First-principles data

Hf4IrPd (P4/mcc), Au(Pd) center, 1 in every 4 substituted | r²SCAN | D(E) averaged from about 0.4 eV below to about 0.4 eV above E_F: 1.013 states/eV per atom
ZrCoNi6 (P4/mmm) | LDA | mean atomic volume: 11.2 A^3/atom